Simulation summary

crystal & symmetry & system & method & remark & result \\
\hline
O24 Ti7 Zr5 & Pc & Cl atom occupying an O lattice site, 2a site at x = 0.28, y = 0.18, z = 0.07, growth conditions giving the lowest defect formation energy & r²SCAN with HSE06 band edges & further charges may be stable & formation energy with Fermi level at valence band top (charge +1) -1.41 eV \\
magnesite (MgCO3) & - & S atom occupying an O lattice site, at the allowed chemical potentials that minimize its formation energy & r²SCAN with HSE06 band edges & further charges may be stable & formation energy with Fermi level at valence band top (charge +2) -0.52 eV; formation energy with Fermi level at valence band top (charge +1) 0.47 eV; formation energy with Fermi level at valence band top (charge 0) 2.21 eV \\
C11H10Cu2I2N2S & P-1 & H vacancy, chemical potentials from equilibrium with the compound's decomposition products, position 2i, (x, y, z) = (0.02, 0.3, 0.03) & r²SCAN+rVV10 with HSE06 band edges & further charges may be stable & formation energy with Fermi level at valence band top (charge 0) 2.20 eV; formation energy with Fermi level at valence band top (charge -1) 3.50 eV \\
Ba(OH)I & Pnma & interstitial H, in the growth that favours it most & r²SCAN+rVV10 with HSE06 band edges & - & formation energy with Fermi level at valence band top (charge +1) -1.38 eV; formation energy with Fermi level at valence band top (charge 0) 2.90 eV; formation energy with Fermi level at valence band top (charge -1) 5.44 eV \\
Cu1 P10 & P-1 & N atom occupying a P lattice site, Wyckoff 2i, x = 0.25, y = 0.91, z = 0.55, growth conditions giving the defect its lowest formation energy & r²SCAN+rVV10 with HSE06 band edges & - & formation energy with Fermi level at valence band top (charge 0) 1.28 eV \\
Mg1 O4 Se1 & Cmcm & Mg interstitial, Δμ from equilibrium with the host's decomposition products & r²SCAN with HSE06 band edges & further charges may be stable & formation energy with Fermi level at valence band top (charge +2) -3.14 eV; formation energy with Fermi level at valence band top (charge +1) 0.06 eV; formation energy with Fermi level at valence band top (charge 0) 3.46 eV \\
Nd1 O6 Sr2 Ta1 & P21/c & N atom occupying an O lattice site, site 4e, (x, y, z) = (0.37, 0.27, 0.56), μ limit with the lowest defect E_form & r²SCAN with HSE06 band edges & - & formation energy with Fermi level at valence band top (charge +3) -2.68 eV; formation energy with Fermi level at valence band top (charge +2) -1.54 eV; formation energy with Fermi level at valence band top (charge 0) 2.26 eV; formation energy with Fermi level at valence band top (charge -1) 4.42 eV \\
B-Ta2O5 & - & Ru interstitial, at the allowed chemical potentials that minimize its formation energy & r²SCAN with HSE06 band edges & further charges may be stable & formation energy with Fermi level at valence band top (charge +4) -8.23 eV; formation energy with Fermi level at valence band top (charge +3) -6.38 eV; formation energy with Fermi level at valence band top (charge +2) -4.23 eV; formation energy with Fermi level at valence band top (charge +1) -0.32 eV; formation energy with Fermi level at valence band top (charge 0) 3.71 eV \\